DFT results

We ran r²SCAN+rVV10 with HSE06 band edges on the La2Si2O7(100) (P21/c)/KLaS2(0001) (R-3m) heterojunction and found that its valence band offset of La2Si2O7 with respect to KLaS2 is -1.77 eV and its conduction band offset of La2Si2O7 with respect to KLaS2 is 1.74 eV.

We ran r²SCAN+rVV10 with HSE06 band edges on I41/amd HfSiO4(110) on P4/nmm AgLaOS(001) and found that its valence band offset of HfSiO4 with respect to AgLaOS is -4.87 eV and its conduction band offset of HfSiO4 with respect to AgLaOS is 0.0220 eV.

We ran r²SCAN+rVV10 with HSE06 band edges on the Y3Al5O12(110) (Ia-3d)/AlInAs2(112) (P-4m2) [zincblende (110)] heterojunction and found that its valence band offset of Y3Al5O12 with respect to AlInAs2 is -3.55 eV and its conduction band offset of Y3Al5O12 with respect to AlInAs2 is 1.30 eV.

We ran r²SCAN+rVV10 with HSE06 band edges on the NaInSe2(01-12) (R-3m)/Sm2O2Te(102) (I4/mmm) heterojunction, fit 2 (remark: 4f levels left out) and found that its valence band offset of NaInSe2 with respect to Sm2O2Te is -1.50 eV and its conduction band offset of NaInSe2 with respect to Sm2O2Te is -1.74 eV.

When the Gd3NbO7(010) (Cmcm)/BiVO4(010) (C2/c) heterojunction is calculated with r²SCAN+rVV10 with HSE06 band edges (remark: 4f levels left out), the valence band offset of Gd3NbO7 with respect to BiVO4 is 1.01 eV and the conduction band offset of Gd3NbO7 with respect to BiVO4 is 2.13 eV.

When the InGaSb2(100) (P-4m2) [zincblende (110)]/La3TaO7(001) (Cmcm) heterojunction is calculated with r²SCAN+rVV10 with HSE06 band edges, the valence band offset of InGaSb2 with respect to La3TaO7 is 3.19 eV and the conduction band offset of InGaSb2 with respect to La3TaO7 is -1.63 eV.

When F-43m AlP(110) on P63/m Ba4Ta2O9(0001) is calculated with r²SCAN+rVV10 with HSE06 band edges, the valence band offset of AlP with respect to Ba4Ta2O9 is 0.707 eV and the conduction band offset of AlP with respect to Ba4Ta2O9 is -2.63 eV.

When Pnma SnS(100) on P-3m1 MgBr2(0001) is calculated with r²SCAN+rVV10 with HSE06 band edges, the valence band offset of SnS with respect to MgBr2 is 3.35 eV and the conduction band offset of SnS with respect to MgBr2 is -0.879 eV.

We ran r²SCAN+rVV10 with HSE06 band edges on the SiC(110) (F-43m)/Mg3Sb2(0001) (P-3m1) heterojunction and found that its valence band offset of SiC with respect to Mg3Sb2 is -1.10 eV and its conduction band offset of SiC with respect to Mg3Sb2 is 0.603 eV.

When P63/mmc MoS2(0001) on P63/mmc InGaO3(0001) is calculated with r²SCAN+rVV10 with HSE06 band edges, the valence band offset of MoS2 with respect to InGaO3 is 1.81 eV and the conduction band offset of MoS2 with respect to InGaO3 is -0.0408 eV.

We ran r²SCAN+rVV10 with HSE06 band edges on P4/nmm LaOF(001) on Pm-3m BaSnO3(100) and found that its valence band offset of LaOF with respect to BaSnO3 is 0.965 eV and its conduction band offset of LaOF with respect to BaSnO3 is 4.77 eV.

We ran r²SCAN+rVV10 with HSE06 band edges on the NaBr(110) (Fm-3m)/BaSnO3(110) (Pm-3m) heterojunction, fit 3 and found that its valence band offset of NaBr with respect to BaSnO3 is -0.605 eV and its conduction band offset of NaBr with respect to BaSnO3 is 2.15 eV.

We ran r²SCAN+rVV10 with HSE06 band edges on P63/mmc LaSeF(0001) on Pnma SrCaGe(001) and found that its valence band offset of LaSeF with respect to SrCaGe is -2.10 eV and its conduction band offset of LaSeF with respect to SrCaGe is -0.510 eV.

We ran r²SCAN+rVV10 with HSE06 band edges on the GaN(10-10) (P63mc)/AlGaN2(010) (Pmc21) [wurtzite (10-10)] heterojunction and found that its valence band offset of GaN with respect to AlGaN2 is 0.417 eV and its conduction band offset of GaN with respect to AlGaN2 is -0.773 eV.

We ran r²SCAN+rVV10 with HSE06 band edges on I4/mmm Ba2PbO4(001) on P63/mmc MoTe2(0001) and found that its valence band offset of Ba2PbO4 with respect to MoTe2 is -0.445 eV and its conduction band offset of Ba2PbO4 with respect to MoTe2 is 0.756 eV.

We ran r²SCAN+rVV10 with HSE06 band edges on R-3c NaNO3(10-11) on Pca21 ZrO2(210) and found that its valence band offset of NaNO3 with respect to ZrO2 is -0.555 eV and its conduction band offset of NaNO3 with respect to ZrO2 is -0.925 eV.

We ran r²SCAN+rVV10 with HSE06 band edges on the LaCuOSe(100) (P4/nmm)/GeTe(100) (Fm-3m) heterojunction, fit 2 and found that its valence band offset of LaCuOSe with respect to GeTe is -0.426 eV and its conduction band offset of LaCuOSe with respect to GeTe is 1.92 eV.

We ran r²SCAN+rVV10 with HSE06 band edges on the InSe(0001) (R3m)/MoTe2(0001) (P63/mmc) heterojunction and found that its valence band offset of InSe with respect to MoTe2 is -0.464 eV and its conduction band offset of InSe with respect to MoTe2 is -0.549 eV.

When the ZrCoBi(110) (F-43m)/CuInS2(110) (I-42d) heterojunction is calculated with r²SCAN+rVV10 with HSE06 band edges, the valence band offset of ZrCoBi with respect to CuInS2 is 0.0545 eV and the conduction band offset of ZrCoBi with respect to CuInS2 is 0.162 eV.

We ran r²SCAN+rVV10 with HSE06 band edges on R-3 SbI3(01-12) on F-43m InP(111)B and found that its valence band offset of SbI3 with respect to InP is -0.185 eV and its conduction band offset of SbI3 with respect to InP is 0.622 eV.

When P-42m AgIn5Se8(001) on Pm-3m RbMnF3(100) is calculated with r²SCAN+rVV10 with HSE06 band edges, the valence band offset of AgIn5Se8 with respect to RbMnF3 is 0.0197 eV and the conduction band offset of AgIn5Se8 with respect to RbMnF3 is -4.28 eV.

We ran r²SCAN+rVV10 with HSE06 band edges on the PbTiO3(100) (Pm-3m)/LaCuOSe(101) (P4/nmm) heterojunction, fit 2 and found that its valence band offset of PbTiO3 with respect to LaCuOSe is -1.90 eV and its conduction band offset of PbTiO3 with respect to LaCuOSe is -1.82 eV.

When C2/c Al2Ge2O7(110) on I-42d CuGaS2(103), fit 2 is calculated with r²SCAN+rVV10 with HSE06 band edges, the valence band offset of Al2Ge2O7 with respect to CuGaS2 is -2.40 eV and the conduction band offset of Al2Ge2O7 with respect to CuGaS2 is 1.07 eV.

When the HfO2(101) (P42/nmc)/SrF2(111) (Fm-3m) heterojunction is calculated with r²SCAN+rVV10 with HSE06 band edges, the valence band offset of HfO2 with respect to SrF2 is 2.52 eV and the conduction band offset of HfO2 with respect to SrF2 is -0.244 eV.

We ran r²SCAN+rVV10 with HSE06 band edges on Pnma Sb2S3(100) on Cc Cu2SiSe3(010) and found that its valence band offset of Sb2S3 with respect to Cu2SiSe3 is -1.04 eV and its conduction band offset of Sb2S3 with respect to Cu2SiSe3 is -0.668 eV.

When the Bi12SiO20(110) (I23)/CuBSe2(110) (I-42d) heterojunction is calculated with r²SCAN+rVV10 with HSE06 band edges, the valence band offset of Bi12SiO20 with respect to CuBSe2 is -1.80 eV and the conduction band offset of Bi12SiO20 with respect to CuBSe2 is -0.776 eV.

We ran r²SCAN+rVV10 with HSE06 band edges on the CaO2(001) (I4/mmm)/ZrO2(11-1) (P21/c) heterojunction and found that its valence band offset of CaO2 with respect to ZrO2 is 0.589 eV and its conduction band offset of CaO2 with respect to ZrO2 is 0.497 eV.

We ran r²SCAN+rVV10 with HSE06 band edges on the Si(111) (Fd-3m)/Ag3PS4(010) (Pmn21) heterojunction and found that its valence band offset of Si with respect to Ag3PS4 is 0.456 eV and its conduction band offset of Si with respect to Ag3PS4 is -0.725 eV.

When the CsPbBr3(100) (Pm-3m)/Si(100) (Fd-3m) heterojunction, fit 2 is calculated with r²SCAN+rVV10 with HSE06 band edges, the valence band offset of CsPbBr3 with respect to Si is 0.256 eV and the conduction band offset of CsPbBr3 with respect to Si is 0.162 eV.

We ran r²SCAN+rVV10 with HSE06 band edges on the Mg3Sb2(0001) (P-3m1)/YI3(0001) (R-3) heterojunction and found that its valence band offset of Mg3Sb2 with respect to YI3 is 3.20 eV and its conduction band offset of Mg3Sb2 with respect to YI3 is 0.337 eV.

When the NaCl(100) (Fm-3m)/GaAs(110) (F-43m) heterojunction, fit 2 is calculated with r²SCAN+rVV10 with HSE06 band edges, the valence band offset of NaCl with respect to GaAs is -3.67 eV and the conduction band offset of NaCl with respect to GaAs is 1.71 eV.

When the PdSe2(001) (Pbca)/CuBr(110) (F-43m) heterojunction is calculated with r²SCAN+rVV10 with HSE06 band edges, the valence band offset of PdSe2 with respect to CuBr is 0.562 eV.